Simulation summary

According to r2SCAN, Ag₅BiS₅ in No. 12 has a resistivity times mean free path along worst axis of 45.8 ×10⁻¹⁶ Ω m².

At the r2SCAN level, SrMgHgF₆ in No. 163 shows a distance to the next valence band of 0.00 eV.